First-principles data

[DFT-r2SCAN] amorphous-phase InGaZnO₄, O atom (bonded to 3 In; 3.22 Å from the defect) at interstitial H (charge -1; as H on metal; nearest metals In at 1.8 Å, Zn at 2.0 Å, In at 2.2 Å, In at 2.7 Å and Zn at 2.8 Å) (remark: such values missed their lab check; a learned potential made the glass; usually not the lowest form at this charge): ¹⁷O QCC (C_Q) = 5.64 MHz, asymmetry parameter of the nuclear quadrupole interaction = 0.60